Calculated properties

Q: What does r2SCAN-D4/SMD//B3LYP-D4 with no outer waters give for the aqueous conversion of [Pb(C2H4NO2)(OH)(H2O)] (distorted seesaw, singlet, ligand bound by 1 amine N and 1 carboxyl O) to [Pb(C2H4NO2)(OH)(H2O)2] (seesaw, singlet, ligand bound by 1 carboxyl O) (balanced by liquid water; ligand, in any protonation state: glycinate) (remark: not checked against measurements)?
A: The ΔG° at 25 °C is 24.6 kJ mol⁻¹.

Q: What does TASK give for an O vacancy near the interface of orthorhombic Hf0.5Zr0.5O2(100) on amorphous Al2O3 (1.0 Å into the amorphous Al2O3 from interface 2, at a site bonded to 2 Al + 1 Zr) (remark: one site in one model; shallow levels aren't counted; a lower structure may be missing)?
A: The favoured charge state with the Fermi level at the valence band edge of orthorhombic Hf$_{0.5}$Zr$_{0.5}$O$_{2}$ is 2 e and the equilibrium defect charge state for E$_{F}$ at the orthorhombic Hf$_{0.5}$Zr$_{0.5}$O$_{2}$ CBM is 0.00 e.

Q: What does DD-r2SCAN give for the point defect P$_{\mathrm{O}}$ in wurtzite ZnO (space group P6$_{3}$mc) (μ$_{tot}$(q = +1) = 0 μB, μ$_{tot}$(q = 0) = 1 μB) (remark: one charge is never the lowest (negative U); a lower electronic state was found; one vibration describes it poorly; from an extrapolated curve; such values missed their lab check)?
A: The electron–phonon coupling strength (Huang–Rhys factor) in charge state 0, from the geometry of charge state +1 is 86.

Q: What does harmonic transition-state theory on RPBE//rev-vdW-DF2 give for H loss from adsorbed HCOOH to give HCOO* and H* on Ru(0001) after preadsorption of 1.3 C5H5 per nm² (surface cell area 1.59 nm²)?
A: The log₁₀ of the forward rate constant k$_{f}$ (s⁻¹) at 200 °C is 12.1, the log₁₀ of the forward rate constant k$_{f}$ (s⁻¹) at 300 °C is 12.3, the log₁₀ of the forward rate constant k$_{f}$ (s⁻¹) at 400 °C is 12.5 and the lg(k$_{rev}$/s⁻¹) at 300 °C, site-normalised, unit coverages is 3.4.

Q: What does r2SCAN-D4//ωB97X-D3(BJ) give for an intermediate of the gas-phase ligand exchange Sc(Me-amd)Cp2 + Si2H6 → ScHCp2 + CH3NC(CH3)N(CH3)SiH2SiH3 (singlet, with both the old and the new bonds; Me-amd: N,N'-dimethylacetamidinate) (remark: not checked against measurements)?
A: The 298 K enthalpy referenced to the isolated reactants is 45.1 kJ mol⁻¹.

Task: estimate the ωB97M-V/SMD//B3LYP-D4 with no outer waters result for the aqueous conversion of [Ni(H2O2)(O2)(H2O)4]⁺ (octahedral, quartet, ligand bound by 1 O and 1 OH, protonated at O and coordinated O) to [Ni(H2O2)(O2)(H2O)3]⁺ (square pyramidal, doublet, ligand bound by 1 O and 1 OH, protonated at O and coordinated O) (balanced by liquid water; ligand, in any protonation state: peroxide) (remark: not checked against measurements; a ligand is largely a radical, so the oxidation state is only formal).
Answer: ΔG° at 25 °C 51.8 kJ mol⁻¹

Task: estimate the r2SCAN on HSE06 geometries result for the Al$_{\mathrm{Mg}}$–V$_{\mathrm{Mg}}$ pair in B1 MgO (charge 0, spin 1/2, about Cs symmetry, nucleus: O with 5 Mg at 2.00 to 2.07 Å, 3.05 Å from the atom with the most spin, mean of 2 alike) (remark: HSE06, which gave the structure, may spread the hole too far; its structure isn't quite that of the measured centre).
Answer: quadrupolar coupling constant χ of oxygen-17 0.89 MHz and spin density integrated over the atom's Voronoi cell 0.064 electrons

Task: estimate the optB88-vdW//rev-vdW-DF2 result for CO adsorbed on Si-terminated MnP-type RhSi(011) (axes b < a < c) precovered with 15.2 Si per nm² (surface cell area 1.58 nm²) (remark: the same calculation in rev-vdW-DF2 missed its lab check on clean surfaces; the surface itself rearranges).
Answer: ΔE$_{ads}$ (negative for stable adsorption) -0.87 eV and ΔΔE_ads vs. clean surface (positive = weaker binding) 0.36 eV

Q: What does r2SCAN+rVV10 give for the band of the Hf-O stretch of O bonded to Hf and Mo (mixed with the Mo-Cl stretch of Cl bonded to Mo; one mode per cell) at the reacting site after the step MoCl5 → MoCl4* + Cl* on clean monoclinic HfO$_{2}$($\bar{1}$11) surface (cell area 1.3 nm²) (remark: the product may have lower forms)?
A: The mean length of the bonds involved in the stretch is 2.212 Å, the Cartesian interatomic force constant along the bond is 2.5 eV/Å² and the weight of the assigned motion in the band is 70 %.

Task: estimate the RPBE result for Ta substituting for Co at the coincidence interface of Si-terminated CoSi2(111) with Ta-terminated WC-type TaN(0001) (one solute per 0.86 nm² of interface, lattice-matched at 7:12 surface cells with a 10.9° twist, mismatch strain of -2.2% and -2.2% taken up by TaN) (remark: not checked against measurements; an idealized interface, with no sites tried inside the TaN).
Answer: segregation energy from its most stable form, off the lattice sites beside an empty Co site, in bulk CoSi2 (negative if bound) (most stable site) -1.55 eV

Task: estimate the harmonic transition-state theory on optB88-vdW//rev-vdW-DF2 result for the reaction Co(acac)3* → Co(CH3C(O)CHC(CH2)O)(acac)2* + H* on Si-terminated CoSi2(111) precovered with 4.0 CH3 per nm² (1.49 nm² cell, acac: acetylacetonate) (remark: the same calculation in rev-vdW-DF2 missed its lab check on clean surfaces' barriers; may be too fast, as any rise to the separated fragments isn't counted).
Answer: log₁₀ of the forward rate constant k$_{f}$ (s⁻¹) at 200 °C -1.3, log₁₀ of the forward rate constant k$_{f}$ (s⁻¹) at 300 °C 1.1, log₁₀ of the forward rate constant k$_{f}$ (s⁻¹) at 400 °C 2.8 and log10(reaction probability per collision from the gas) at 300 °C, site blocking by the layer ignored -9.2

Q: What does rev-vdW-DF2 give for an ordered monolayer of the thiol C6H5F9S (R-SH → RS* + H*, R = 1H,1H,2H,2H-perfluorohexyl, H* on a surface anion) on bare rutile SnO2(110) (3.11 molecules per nm², 2 per cell) (remark: this kind of calculation missed its lab check; sensitive to the slab's thickness)?
A: The monolayer thickness (top atom of the uncoated surface to top atom of the molecules, excluding H) is 7.1 Å.